Computed values

compound & space group & system & experiment & functional & remark & result \\
\hline
InGaS2 & P63mc & sheet, 2 layers & - & HSE06@PBE & - & calculated direct band gap 2.306 eV \\
GaAlAsSb & Pm & - & - & r²SCAN+D3(BJ) & doubtful: it includes the strain energy of another functional's geometry & ΔHf -0.34 eV per atom \\
(11-20) Ag2GaSn surface & P-6m2 & 6.5 Å thin film & - & PBE & - & surface energy 0.31 J m-2 \\
kyanite (Al2SiO5) & - & Ge-for-Si substitution (site 2 of 2), 1 out of 4 & undoped Al2SiO5 (kyanite, P-1): band gap 9.4 eV (300 K, normal-incidence specular reflectance) & PBEsol & - & calculated widest band gap in the vicinity of the Fermi level 4.889 eV; calculated energy gap between occupied and unoccupied states 4.889 eV \\
In3GaAs2Sb2 & Fmm2 & - & - & r²SCAN & - & cell volume per atom 30.2 Å3/atom \\
La9Pd4Pt2 & P1 & - & - & r²SCAN & - & mean nearest-neighbour (NN) distance of palladium for a coordination number of 9 3.154 Å \\
ScTeCl & - & Si-for-Sc substitution in a sheet, doped with 14.3% silicon, biaxially strained in-plane by +1% & - & MS2 & - & calculated widest band gap in the vicinity of the Fermi level 1.133 eV; calculated energy gap between occupied and unoccupied states 1.133 eV \\
Sr2TiTaO6 & P4/mmm & Hf-for-Ti substitution, 1 out of 4 & - & PBE & - & N(E) within ~0.4 eV of EF 0.212 states/eV per atom \\
HfZrTi2Si8 & C222 & - & - & AM05 & - & N(E) within ~0.4 eV of EF 0.341 states/eV per atom \\
hcp Rh & P63/mmc & - & - & PBE & doubtful & average vF 3.674 10⁵ m/s \\
(11-20) TiNiSi4 surface & R-3m & 7.3 Å thin film & - & PBE & - & N(E) within ~0.2 eV of EF 0.471 states/eV per atom \\
zinc-blende AlP & F-43m & Ga substituting for Al, 1 in 16 & - & PET-OMAD-S+D3(BJ) (machine-learned potential) & - & substitution energy E_sub 0.29 eV \\
(110) InSb-I surface & - & 9.2 Å thin film & electron affinity 4.59 eV (single crystal, (110) face, photoelectric threshold minus gap) & PBEsol & - & electron affinity (EA) 3.86 eV \\
CsCaH3 & R-3m & Lu-for-Ca substitution, at a (111) biaxial strain of -1% (ordered structure's axes), site fraction 1/7 & - & PBEsol & doubtful: it includes the strain energy of another functional's geometry & substitution energy E_sub 0.08 eV \\
Y2Sc2Si3 & P-6m2 & - & - & PBEsol & - & cell parameter a 4.714 Å; c lattice constant 8.941 Å \\
(001) InTaS2Se2 surface & P21/c & 6.3 Å thin film & - & SevenNet-0 (machine-learned potential) & - & surface energy 0.01 J m-2 \\